Computed values

When a neutral silicon vacancy defect (site 2 of 2) in GeSi2N4 (P21/m) (28-atom host supercell) is calculated with PBE (remark: doubtful), the total spin moment per cell is 4 μB and the max. atomic spin moment m_s is 0.657 μB. We ran RPBE on the (100) HfTiGe2Si2 surface (C2) (t_film = 6.6 Å) (remark: doubtful: it includes the strain energy of another functional's geometry) and found that its specific surface energy is 1.44 J m-2. When ordered Sn0.5Ge0.25Si0.25 (R3m) is calculated with PBEsol, the cell parameter a is 4.279 Å, the lattice parameter c is 20.94 Å, the D_calc is 5.072 g/cc, the ⟨d_NN⟩ is 2.608 Å and the smallest separation between two non-hydrogen atoms is 2.597 Å. We ran vdW-DF2 on the (11-20) surface of Ti2CN (R-3m) (9.1 Å film) (remark: doubtful: it includes the strain energy of another functional's geometry) and found that its specific surface energy is 2.92 J m-2.